Relaxed structures from a DFT study of the aqueous cleavage of the Si-N bond of Si(NH2)(OH)2-NH2 (a cluster model of silicon nitride) by H2PO4⁻; 3 further explicit waters

They can include metastable forms and fragments. Learned potentials proposed many of the starting structures.

The reactants' complex (14 H, 2 N, 9 O, 1 P and 1 Si atoms, charge -1, singlet), relaxed in B3LYP-D4 in a continuum of water:
27
pbc="F F F"
N -2.33 1.355 1.764
Si -1.632 0.4 0.548
O -0.754 -0.804 1.076
O -2.813 0.097 -0.544
N -0.443 1.43 -0.442
O 2.247 -2.462 -2.4
P 1.602 -1.43 -1.531
O 0.846 -2.164 -0.34
O 2.792 -0.595 -0.843
O 0.649 -0.451 -2.197
O -1.88 -1.1 -2.77
O 2.109 1.291 0.953
O 1.07 -0.257 2.903
H -2.978 2.109 1.547
H -1.839 1.523 2.639
H 0.183 -1.584 0.213
H -2.543 -0.369 -1.382
H -0.856 2.278 -0.845
H 0.38 1.708 0.12
H 1.59 -1.061 3.054
H 2.513 0.12 -0.204
H -0.909 -0.935 -2.613
H -1.982 -2.063 -2.734
H -0.047 0.849 -1.22
H 1.84 0.77 1.757
H 0.349 -0.525 2.257
H 2.835 1.868 1.233

The products' complex (14 H, 2 N, 9 O, 1 P and 1 Si atoms, charge -1, singlet), relaxed in B3LYP-D4 in a continuum of water:
27
pbc="F F F"
N -3.095 0.203 1.049
Si -1.481 -0.435 0.074
O -2.351 -1.855 -0.128
O -1.74 0.875 -0.94
N 0.465 2.606 0.135
O -0.097 -1.065 -0.795
P 0.994 -0.365 -1.741
O 0.22 0.482 -2.752
O 1.822 -1.487 -2.346
O 1.852 0.54 -0.815
O -0.675 -0.164 1.51
O 2.092 -0.713 1.489
O 2.978 -2.852 -0.263
H -3.926 0.206 0.452
H -2.975 1.159 1.396
H -1.861 -2.513 -0.643
H -1.147 0.852 -1.737
H 0.748 3.512 -0.253
H -0.503 2.391 -0.15
H -3.311 -0.382 1.861
H 0.277 -0.404 1.521
H 0.514 2.645 1.157
H 2.587 -2.401 -1.056
H 2.651 -0.23 2.115
H 2.107 -0.181 0.636
H 2.764 -2.237 0.466
H 1.092 1.811 -0.241

An intermediate (14 H, 2 N, 9 O, 1 P and 1 Si atoms, charge -1, singlet), relaxed in B3LYP-D4 in a continuum of water:
27
pbc="F F F"
N -1.337 -0.958 1.336
Si 0.075 0.031 1.593
O 0.885 0.025 3.06
O 0.478 1.222 0.488
N -1.094 1.422 2.412
O 1.137 -1.208 0.895
P 1.841 -1.464 -0.491
O 2.177 -0.108 -1.102
O 0.739 -2.186 -1.413
O 2.971 -2.433 -0.335
O -1.638 -0.952 -1.467
O 1.135 0.891 -3.352
O -1.034 1.765 -1.838
H -1.174 -1.964 1.318
H -2.198 -0.766 1.844
H 1.635 -0.587 3.075
H -0.614 1.704 -0.952
H -0.547 2.25 2.665
H -1.563 1.107 3.266
H 1.172 0.917 -0.151
H -0.129 -1.691 -1.504
H -1.826 1.744 1.77
H -1.67 -0.919 -0.473
H 1.545 0.455 -2.555
H 0.851 0.159 -3.919
H -0.293 1.549 -2.453
H -1.524 -0.007 -1.717

An intermediate (14 H, 2 N, 9 O, 1 P and 1 Si atoms, charge -1, singlet), relaxed in B3LYP-D4 in a continuum of water:
27
pbc="F F F"
N 0.335 0.34 2.344
Si 1.361 0.353 0.977
O 1.791 -1.055 0.22
O 1.969 1.748 0.342
N 2.938 0.192 2.103
O -0.62 0.523 -2.635
P -0.765 1.438 -1.433
O 0.203 2.603 -1.389
O -0.255 0.487 -0.12
O -2.202 1.796 -1.104
O -3.917 -0.216 -0.887
O -1.827 -1.544 0.187
O 0.735 -1.719 -2.209
H 0.664 0.244 3.299
H -0.668 0.482 2.289
H 1.352 -1.292 -0.634
H 1.383 2.191 -0.333
H 3.039 0.975 2.756
H 2.945 -0.668 2.661
H -4.169 -0.505 -1.777
H -0.859 -0.328 0.005
H -2.66 -1.193 -0.229
H -3.313 0.571 -1.027
H 3.788 0.176 1.532
H -1.534 -2.266 -0.391
H 0.198 -0.898 -2.404
H 0.086 -2.435 -2.142
